At the r²SCAN+rVV10 level, the (11-20) surface of BaSrCuGe (R3m) (4.3 Å film) shows a density of states within about 0.2 eV of the Fermi level of 0.601 states/eV per atom.
According to r²SCAN+SOC, the (11-20) surface of Ta2Mo2CN (P-3m1) (9.3 Å film) has a density of states within about 0.2 eV of the Fermi level of 0.563 states/eV per atom.
At the OFR2 level, the (001) face of Nb2MoGe6 (C222) (6.7 Å film) shows a density of states within about 0.2 eV of the Fermi level of 0.881 states/eV per atom.
At the r2SCAN level, a sheet of GaAl3N3Sb (P3m1) (1 layer) (remark: doubtful) shows a density of states within about 0.2 eV of the Fermi level of 0.201 states/eV per atom.
According to r2SCAN, the (110) surface of MgScZr2 (Pmm2) (10.3 Å film) has a density of states within about 0.2 eV of the Fermi level of 1.261 states/eV per atom.
According to r2SCAN, a (110) thin film of Hf3RhCu2 (about 9 Å thick ({110} on the underlying cubic axes), with Au for the outermost Cu) has a density of states within about 0.2 eV of the Fermi level of 0.814 states/eV per atom.
At the r²SCAN+D3(BJ)-ATM level, VNbCSn (P-6m2) shows a density of states within about 0.2 eV of the Fermi level of 0.549 states/eV per atom.
According to LDA, the (11-20) surface of SnC (R-3m) (3.5 Å film) has a density of states within about 0.2 eV of the Fermi level of 0.483 states/eV per atom.
According to HSE06, the (11-20) face of BaSrMgPd (R3m) (4.6 Å film) has a density of states within about 0.2 eV of the Fermi level of 0.443 states/eV per atom.
According to PBEsol, the (101) surface of Zr2MoGe2 (P4/mbm) (9.9 Å film) has a density of states within about 0.2 eV of the Fermi level of 0.661 states/eV per atom.
At the r2SCAN level, the (010) face of YSc2CuAl3Ge2 (Amm2) (17.7 Å film) shows a density of states within about 0.2 eV of the Fermi level of 0.420 states/eV per atom.
At the r2SCAN level, the (010) surface of Zr2VN3 (Immm) (4.5 Å film) shows a density of states within about 0.2 eV of the Fermi level of 0.439 states/eV per atom, a spin polarisation near the Fermi level of 3.53 % and a largest spin moment on one atom of 1.559 μB.
According to r²SCAN+SOC, VMo (Pmmn) has a density of states within about 0.2 eV of the Fermi level of 0.802 states/eV per atom.
At the HSE06 level, Sr2P (R-3m) shows a density of states within about 0.2 eV of the Fermi level of 0.382 states/eV per atom and a mean Fermi velocity of 4.569 10⁵ m/s.
According to PBEsol, the (10-10) face of Mn2Co3Ge (P-3m1) (6.9 Å film) has a density of states within about 0.2 eV of the Fermi level of 0.915 states/eV per atom, a spin polarisation near the Fermi level of 23.13 % and a largest spin moment on one atom of 3.549 μB.
At the PBEsol level, Ti3Ta2Ru4Co (P4mm) shows a density of states within about 0.2 eV of the Fermi level of 0.886 states/eV per atom, a shear modulus (Hill average) of 80.80 GPa, a Young's modulus (Hill average) of 217.9 GPa, an elastic constant C11 of 372.6 GPa, an elastic constant C12 of 147.3 GPa and an elastic constant C13 of 198.9 GPa.
At the vdW-DF3-opt1 level, the (100) face of Ta2WB2 (P4/mbm) (15.2 Å film) shows a density of states within about 0.2 eV of the Fermi level of 0.420 states/eV per atom.
At the r2SCAN level, the (001) face of CaPtSi (P2_13) (9.5 Å film) shows a density of states within about 0.2 eV of the Fermi level of 0.548 states/eV per atom.
At the PBEsol+SOC level, the (100) face of Au2Zn2In (P4/mbm) (3.9 Å film) shows a density of states within about 0.2 eV of the Fermi level of 0.384 states/eV per atom.
At the PBEsol level, the (001) surface of NbIr (P21/m) (14.6 Å film) shows a density of states within about 0.2 eV of the Fermi level of 0.762 states/eV per atom.
According to r2SCAN, CoNi2Ga3 (P4/mmm) has a density of states within about 0.2 eV of the Fermi level of 0.475 states/eV per atom.
According to HSE06, In3SnBi (C2/m) (remark: doubtful) has a density of states within about 0.2 eV of the Fermi level of 0.408 states/eV per atom.
At the PBEsol level, a (100) thin film of WIr3 (about 9 Å thick ({0001} on the underlying hexagonal axes), with Co for the outermost Ir) shows a density of states within about 0.2 eV of the Fermi level of 1.036 states/eV per atom, a spin polarisation near the Fermi level of -34.42 % and a largest spin moment on one atom of 1.319 μB.
At the HISS level, the (110) face of CuAl8 (I4/mmm) (11.9 Å film) shows a density of states within about 0.2 eV of the Fermi level of 0.301 states/eV per atom.
According to BEEF-vdW, CoPdSi (P4/nmm) has a density of states within about 0.2 eV of the Fermi level of 0.743 states/eV per atom.
According to LDA, Sr2NbO4 (I4/mmm) has a density of states within about 0.2 eV of the Fermi level of 0.410 states/eV per atom.
According to LDA, a 2D sheet of CoTeS (P3m1) (4 layers) has a density of states within about 0.2 eV of the Fermi level of 0.582 states/eV per atom.
According to LDA+SOC, Cr2ZrS4 (C2/m) has a density of states within about 0.2 eV of the Fermi level of 0.518 states/eV per atom, a largest spin moment on one atom of 2.576 μB and a largest orbital moment on one atom, in size of 0.015 μB.
At the r²SCAN+SOC level, the (100) face of SrZn2InGa (I4mm) (8.8 Å film) shows a density of states within about 0.2 eV of the Fermi level of 0.434 states/eV per atom.
According to v2-sregTM, the (110) face of HfNb2CN2 (I4mm) (6.7 Å film) has a density of states within about 0.2 eV of the Fermi level of 0.368 states/eV per atom.
At the HSE06 level, TaWSi4 (P4/mmm) shows a density of states within about 0.2 eV of the Fermi level of 0.172 states/eV per atom.
According to r²SCAN+rVV10, the (001) face of Au2Cu (I4/mmm) (22.9 Å film) (remark: doubtful) has a density of states within about 0.2 eV of the Fermi level of 0.245 states/eV per atom.